Calculated properties

At the RPA@r2SCAN level, VZnHgGa (space group Pmmm) shows an energy of mixing from VZn2Ga and VHg2Ga in the P4/mmm structure of 11.42 meV/atom.